Task: estimate the HSE06 hybrid DFT result for a Si dangling bond (backed by two Si and one O) near the interface of La-doped HfO2/SiO2 on Si(001) (0.5 Å into the Si from interface 1, the upper (001) face of Si against SiO2) (remark: one site in one model; this method failed its lab check).
Answer: (+1/0) charge transition level above the Si VBM 0.22 eV, CTL (+1/0) depth below the Si CBM 0.91 eV, E(+1/0) − E$_V$, with E$_V$ of amorphous SiO$_2$ 4.14 eV, depth of the (+1/0) defect level below the conduction band edge of amorphous SiO$_2$ 3.33 eV, E(+1/0) − E$_V$, with E$_V$ of amorphous HfO$_2$ 2.56 eV and depth of the (+1/0) defect level below the conduction band edge of amorphous HfO$_2$ 3.00 eV